Simulation summary

compound & symmetry & system & method & remark & result & measured \\
\hline
rubidium tantalum bromide (Rb2TaBr6) & Fm-3m, no. 225 & - & SevenNet-l3i5 (machine-learned potential) & - & lowest optical phonon at the zone centre (negative if imaginary) 15.70 cm⁻¹ & - \\
LaSb2O4Cl & P4/mmm & - & SevenNet-l3i5 (machine-learned potential) & - & lowest optical phonon at the zone centre (negative if imaginary) 21.79 cm⁻¹ & - \\
C10H2Cl2O2S2 & P2_1/c, no. 14 & under 8 GPa pressure & r2SCAN+D3(BJ) & - & lowest optical phonon at the zone centre (negative if imaginary) 10.68 cm⁻¹ & - \\
IrSnSe4 & P2/m & - & rVV10 & - & lowest optical phonon at the zone centre (negative if imaginary) 76.68 cm⁻¹ & - \\
LaErNi4Ga2 intermetallic & P-6m2, no. 187 & - & PET-OMat-S (machine-learned potential) & - & lowest optical phonon at the zone centre (negative if imaginary) 63.57 cm⁻¹ & - \\
titanium tantalum vanadium carbide (TiTa2VC3) & R3m, no. 160 & - & PET-OMat-S (machine-learned potential) & - & lowest optical phonon at the zone centre (negative if imaginary) 84.78 cm⁻¹ & - \\
gold gallium antimonide (Au2GaSb2) & Cmc2_1, no. 36 & - & r²SCAN & - & lowest optical phonon at the zone centre (negative if imaginary) 28.18 cm⁻¹ & - \\
tetragonal calcium titanium trioxide & I4/mcm, no. 140 & - & GGA-PBEsol & - & lowest optical phonon at the zone centre (negative if imaginary) -102.7 cm⁻¹; mean electronic relative permittivity 6.360; long-wavelength refractive index (mean over directions) 2.522; birefringence (extraordinary less ordinary index) 0.013 & CaTiO3 (Pnma): electronic permittivity = 6 (from n squared); CaTiO3 (perovskite, Pnma): size of the birefringence = 0.017 (at 589 nm); CaTiO3 (perovskite, optically isometric): refractive index = 2.38 (at 589 nm, stabilised by a few per cent calcium aluminate in solid solution) \\
Au2CdS4Si & I-42m, no. 121 & - & r²SCAN & - & lowest optical phonon at the zone centre (negative if imaginary) -48.44 cm⁻¹ & - \\
gadolinium tin sulfide (Gd3SnS) & Pm-3m, no. 221 & - & MACE-MPA-0 (machine-learned potential) & - & lowest optical phonon at the zone centre (negative if imaginary) 49.68 cm⁻¹ & - \\
MnAu6Li intermetallic & C2/m, no. 12 & - & MACE-MPA-0 (machine-learned potential) & - & lowest optical phonon at the zone centre (negative if imaginary) 44.66 cm⁻¹ & - \\
lanthanum lutetium iridium selenide (LaLu5IrSe2) & Amm2, no. 38 & - & GGA-PBEsol & - & lowest optical phonon at the zone centre (negative if imaginary) 35.29 cm⁻¹ & - \\
GeHgLi2S3Se & Cm, no. 8 & - & GGA-PBEsol & - & lowest optical phonon at the zone centre (negative if imaginary) 45.87 cm⁻¹ & - \\
As2La8S3Sb2Se & C2/m, no. 12 & - & PET-OMat-S (machine-learned potential) & - & lowest optical phonon at the zone centre (negative if imaginary) 65.97 cm⁻¹ & - \\
beryllium mercury zinc sulfide (BeHgZn3S5) & Imm2, no. 44 & - & PET-OMAD-S (machine-learned potential) & - & lowest optical phonon at the zone centre (negative if imaginary) 27.44 cm⁻¹ & - \\
Cd4S2SeTe & P3m1, no. 156 & - & Stillinger-Weber (force field) & - & lowest optical phonon at the zone centre (negative if imaginary) 47.73 cm⁻¹ & - \\
Hg2SeTe3Zn2 & Cm, no. 8 & - & MACE-MPA-0 (machine-learned potential) & - & lowest optical phonon at the zone centre (negative if imaginary) 21.60 cm⁻¹ & - \\
Ca2YSbO6 & Fm-3m & - & GGA-PBEsol & - & lowest optical phonon at the zone centre (negative if imaginary) -228.9 cm⁻¹; mean electronic relative permittivity 4.030; onset of strong absorption (10 per μm) 4.893 eV; reflectance at 589 nm 12.51 %; refractive index at 589 nm 2.094; extinction coefficient at 589 nm 0.000 & - \\
Ta8Ni & I4/mmm & - & EAM (force field) & - & lowest optical phonon at the zone centre (negative if imaginary) 49.83 cm⁻¹ & - \\
Pd7Al intermetallic & I4/mmm, no. 139 & - & SevenNet-l3i5 (machine-learned potential) & - & lowest optical phonon at the zone centre (negative if imaginary) 89.73 cm⁻¹ & - \\
Eu2Au4AgSn3 & P-4m2 & - & PET-OMat-S (machine-learned potential) & - & lowest optical phonon at the zone centre (negative if imaginary) -32.96 cm⁻¹ & - \\
BaFInSi & P4/nmm, no. 129 & - & PET-MAD-S 1.6 (machine-learned potential) & - & lowest optical phonon at the zone centre (negative if imaginary) 54.05 cm⁻¹ & - \\
TiWNiCu intermetallic & Pm, no. 6 & - & SevenNet-0 (machine-learned potential) & doubtful: it relaxed to a cell whose proportions differ from the given one's by over 8% & lowest optical phonon at the zone centre (negative if imaginary) 61.77 cm⁻¹ & - \\
CoRh2Pd2 intermetallic & I4/mmm, no. 139 & - & MACE-MPA-0 (machine-learned potential) & - & lowest optical phonon at the zone centre (negative if imaginary) 95.86 cm⁻¹ & - \\